Calculated properties

formula & symmetry & case & functional & remark & result \\
\hline
CsLaCdSe$_{3}$ & No. 63 & - & DFT (PBEsol) & - & lowest zone-centre optic mode frequency (negative when imaginary) 26.73 cm^-1 \\
Mn$_{5}$Fe$_{2}$Co$_{7}$ & No. 123 & - & PET-OMat-S (machine-learned potential) & - & lowest zone-centre optic mode frequency (negative when imaginary) 62.76 cm^-1 \\
CdGa2PbAs4 & I-42m & - & DFT (PBEsol) & - & lowest zone-centre optic mode frequency (negative when imaginary) 49.07 cm^-1 \\
Li$_{2}$Sc$_{2}$SiS$_{6}$ & No. 9 & - & DFT (PBEsol) & - & lowest zone-centre optic mode frequency (negative when imaginary) 60.16 cm^-1; average electronic part of the relative permittivity 5.377; n$_{∞}$ (orientational average) 2.319 \\
C$_{19}$H$_{15}$NO$_{6}$S$_{4}$ & No. 2 & pressure: 0.5 GPa & HSE06+D3(BJ) & doubtful: the cell isn't fully relaxed & lowest zone-centre optic mode frequency (negative when imaginary) 33.27 cm^-1 \\
Mn4Fe3Ni & I4/mmm & - & MEAM (force field) & - & lowest zone-centre optic mode frequency (negative when imaginary) 126.5 cm^-1 \\
UNiSn$_{5}$ & No. 123 & - & PET-OMat-S (machine-learned potential) & - & lowest zone-centre optic mode frequency (negative when imaginary) 45.97 cm^-1 \\
CH6BF4N3 & R3m & at 1 GPa & rVV10 & - & lowest zone-centre optic mode frequency (negative when imaginary) 62.23 cm^-1 \\
AlH3 & R-3c & at 10 GPa & DFT (PBEsol) & - & lowest zone-centre optic mode frequency (negative when imaginary) 288.0 cm^-1; average electronic part of the relative permittivity 5.745; n$_{∞}$ (orientational average) 2.397; birefringence (n$_{e}$ − n$_{o}$) -0.015 \\
Mo$_{4}$AlSn & No. 97 & - & hybrid DFT (HSE06) & - & lowest zone-centre optic mode frequency (negative when imaginary) 76.15 cm^-1 \\
CsGeBiBr$_{6}$ & No. 149 & - & DFT (PBEsol) & - & lowest zone-centre optic mode frequency (negative when imaginary) 15.63 cm^-1; average electronic part of the relative permittivity 3.826; n$_{∞}$ (orientational average) 1.956 \\
C10H10Au2Cl2N2Se2 & P-1 & - & rVV10 & - & lowest zone-centre optic mode frequency (negative when imaginary) 23.32 cm^-1 \\
Nb$_{6}$MnAl & No. 200 & - & hybrid DFT (HSE06) & - & lowest zone-centre optic mode frequency (negative when imaginary) 124.8 cm^-1 \\
Pt$_{4}$In & No. 74 & - & PET-OMat-S (machine-learned potential) & - & lowest zone-centre optic mode frequency (negative when imaginary) 24.79 cm^-1 \\
TiNi3 & P21/m & - & MEAM (force field) & - & lowest zone-centre optic mode frequency (negative when imaginary) 95.55 cm^-1 \\
CoCu$_{5}$Al$_{4}$ & No. 156 & - & SevenNet-l3i5 (machine-learned potential) & - & lowest zone-centre optic mode frequency (negative when imaginary) 37.01 cm^-1 \\